1. O vacancy with added H and F near the interface of Si4O5N2 on Si(001), 0.3 Å into the amorphous Si4O5N2 from interface 1: HISS (remark: one site in one model; shallow levels aren't counted; its depth differs with its charge) stable charge q for E_V ≤ E_F ≤ E_C of Si 0.00 e
2. near-interface H interstitial in Si3N4/Si(001), 1.5 Å into the amorphous Si3N4 from interface 2, bonded to 1 N at charge +1, bonded to 1 Si at charge -1: HSE06 hybrid DFT (remark: one site in one model; shallow levels aren't counted) stable charge q for E_V ≤ E_F ≤ E_C of Si 1 e
3. regular Si-Si bond with added H and OH near the interface of SiO2 on Si(001) (model 3), 1.6 Å into the Si from interface 1: r2SCAN meta-GGA (remark: one site in one model; shallow levels aren't counted; a lower structure may be missing; its depth differs with its charge) stable charge q for E_V ≤ E_F ≤ E_C of Si 0.00 e
4. O vacancy near an interface of the ZrO2/SiO2/Si(001) stack, 0.1 Å into the amorphous ZrO2 from interface 3, the second interface of SiO2 with ZrO2, at a site bonded to 1 Si + 2 Zr: r2SCAN meta-GGA (remark: one site in one model; shallow levels aren't counted) stable charge q for E_V ≤ E_F ≤ E_C of Si 0.00 e
5. O vacancy near the interface of HfO2/SiO2 on Si(001) (model 2), 0.0 Å into the Si from interface 1, the upper (001) face of Si against SiO2: HSE06 hybrid DFT (remark: one site in one model; shallow levels aren't counted) stable charge q for E_V ≤ E_F ≤ E_C of Si 0.00 e
6. a Si dangling bond (backed by three Si) with added O near the interface of Si2N2O on Si(001), 1.0 Å into the Si from interface 2: HSE06 hybrid DFT (remark: one site in one model; shallow levels aren't counted; a lower structure may be missing; the passivant also bonds to other atoms) stable charge q for E_V ≤ E_F ≤ E_C of Si -1 e